Calculated properties

At the PBE+D3(BJ) level, the (100) surface plane of cristobalite-type boron arsenate (6.9 Å film) (remark: doubtful: it includes the strain energy of another functional's geometry) shows a surface energy per unit area of 1.67 J m-2.

According to r2SCAN, the (10-11) surface plane of Al2SrSi2 (space group P-3m1) (6.5 Å film) (remark: doubtful: it includes the strain energy of another functional's geometry) has a surface energy per unit area of 0.65 J m-2.

According to PBE, the (11-20) surface of BaLu2Zr (space group P-6m2) (3.5 Å film) (remark: doubtful: it includes the strain energy of another functional's geometry) has a surface energy per unit area of 1.02 J m-2.

According to PBEsol, the (010) surface plane of MoPt2-type Pt2V (space group Immm) (5.7 Å film) (remark: doubtful: it includes the strain energy of another functional's geometry) has a surface energy per unit area of 3.06 J m-2.